Computed values

cubic Mg4P6N12S in #217 was studied in HSE06 with spin-orbit coupling, where its density-of-states mass of the n side's electrons equals 0.52 mₑ and its calculated excess of its least direct gap over that gap equals 0.09 eV.

Within HSE06 with spin-orbit coupling, wurtzite-derived zinc antimony nitride is found to have a density-of-states mass of the n side's electrons of 0.18 mₑ and a calculated excess of its least direct gap over that gap of 0.00 eV.

Within HSE06 with spin-orbit coupling, chalcopyrite zinc germanium phosphide is found to have a density-of-states mass of the n side's electrons of 0.95 mₑ and a calculated excess of its least direct gap over that gap of 0.17 eV.

Within HSE06 with spin-orbit coupling, defect chalcopyrite zinc thiogallate is found to have a density-of-states mass of the n side's electrons of 0.29 mₑ and a calculated excess of its least direct gap over that gap of 0.00 eV.

Rb2CuBr5 in I4mm was studied in HSE06 with spin-orbit coupling, where its density-of-states mass of the n side's electrons equals 3.77 mₑ and its calculated excess of its least direct gap over that gap equals 0.10 eV.

Within HSE06 with spin-orbit coupling, Rb2SnO2 in P-1 is found to have a density-of-states mass of the n side's electrons of 0.89 mₑ and a calculated excess of its least direct gap over that gap of 0.00 eV.

Within HSE06 with spin-orbit coupling, alpha-gallium oxide in #167 is found to have a density-of-states mass of the n side's electrons of 0.28 mₑ and a calculated excess of its least direct gap over that gap of 0.25 eV.

orthorhombic K2NiP2 in #63 was studied in HSE06 with spin-orbit coupling, where its density-of-states mass of the n side's electrons equals 4.46 mₑ and its calculated excess of its least direct gap over that gap equals 0.01 eV.

Within HSE06 with spin-orbit coupling, tetragonal ordered MgSn0.5Si0.5N2 in #82 is found to have a density-of-states mass of the n side's electrons of 0.30 mₑ and a calculated excess of its least direct gap over that gap of 0.30 eV.

monoclinic Mg2ZnS3 in #9 was studied in HSE06 with spin-orbit coupling, where its density-of-states mass of the n side's electrons equals 0.26 mₑ and its calculated excess of its least direct gap over that gap equals 0.00 eV.

Within HSE06 with spin-orbit coupling, monoclinic SrSe3 in #7 is found to have a density-of-states mass of the n side's electrons of 1.28 mₑ and a calculated excess of its least direct gap over that gap of 0.04 eV.

tetragonal NaInGeSe4 in #82 was studied in HSE06 with spin-orbit coupling, where its density-of-states mass of the n side's electrons equals 0.30 mₑ and its calculated excess of its least direct gap over that gap equals 0.01 eV.

Within HSE06 with spin-orbit coupling, orthorhombic RbCu5S3 in #51 is found to have a density-of-states mass of the n side's electrons of 0.95 mₑ and a calculated excess of its least direct gap over that gap of 0.04 eV.

Within HSE06 with spin-orbit coupling, tetragonal SiS2 in I-42d is found to have a density-of-states mass of the n side's electrons of 0.60 mₑ and a calculated excess of its least direct gap over that gap of 0.13 eV.

rock salt magnesium sulfide in #225 was studied in HSE06 with spin-orbit coupling, where its density-of-states mass of the n side's electrons equals 0.76 mₑ and its calculated excess of its least direct gap over that gap equals 1.02 eV.

kyawthuite (bismuth antimonate) in #15 was studied in HSE06 with spin-orbit coupling, where its density-of-states mass of the n side's electrons equals 1.28 mₑ and its calculated excess of its least direct gap over that gap equals 0.17 eV.